AlO$_2$Tl (#155)
functional: r2SCAN
maximum eigenvalue of the hole effective-mass tensor: 1.49 m0
VB1–VB2 splitting at the VBM: 0.99 eV
closest approach in energy of the next band to the lowest conduction band in the vicinity of the CBM: 1.33 eV
minimum splitting between the top two valence bands near the VBM: 0.83 eV

Cr$_2$MnSe$_4$ (#12)
functional: r2SCAN
maximum eigenvalue of the hole effective-mass tensor: 1.46 m0
VB1–VB2 splitting at the VBM: 0.02 eV
closest approach in energy of the next band to the lowest conduction band in the vicinity of the CBM: 0.53 eV
minimum splitting between the top two valence bands near the VBM: 0.00 eV